amorphous GeS2, one CO2 molecule, at one cell's lowest site, centred 3.14 Å from the nearest atom of the undisturbed glass, closest contact O to S 3.13 Å, at rest by r2SCAN+rVV10 (remark: a learned potential made the glass) -> highest harmonic frequency of the guest (host atoms fixed) 2400 cm-1, 2nd highest harmonic frequency of the guest (host atoms fixed) 1350 cm-1, harmonic vibrational frequency of the guest's 3rd highest mode with the glass atoms frozen 630 cm-1, 4th highest harmonic frequency from the guest-only partial Hessian 630 cm-1, 5th highest harmonic frequency from the guest-only partial Hessian 110 cm-1, 6th highest harmonic frequency from the guest-only partial Hessian 70 cm-1
a-GeO2, one N2 molecule, at one cell's bottleneck, in a ring of 11 Ge and 11 O atoms, centred 1.72 Å from the nearest atom of the undisturbed glass, closest contact N to O 2.57 Å, at the transition state by r2SCAN+rVV10 (remark: a learned potential made the glass; the top is approximate, as no saddle converged) -> highest harmonic frequency of the guest (host atoms fixed) 2470 cm-1, 2nd highest harmonic frequency of the guest (host atoms fixed) 270 cm-1, harmonic vibrational frequency of the guest's 3rd highest mode with the glass atoms frozen 230 cm-1, 4th highest harmonic frequency from the guest-only partial Hessian 220 cm-1, 5th highest harmonic frequency from the guest-only partial Hessian 160 cm-1